We ran Meep, on r2SCAN+rVV10 on Ir5Se8 (iridium selenide) (C2/m) (gap: HSE06) and found that its best focus (BF) difference between two pitches on the photomask is 5.7 nm and its contrast for dense lines and spaces on the mask is 97.3 %.

We ran r2SCAN on the (0001) surface plane of LiBeSb (lithium beryllium antimonide) (P63mc) and found that its γ_surf is 0.52 J/m2.

When RbErMgBr6 (rubidium erbium magnesium bromide) (P312) is calculated with r2SCAN+rVV10, the density is 3.72 g/cm3 and the formation energy with respect to competing phases is 43 meV/atom.

When LuCuO3 (lutetium copper oxide) (Pbcm) is calculated with r2SCAN+U, the average volume per atom is 11.6 Å3/atom.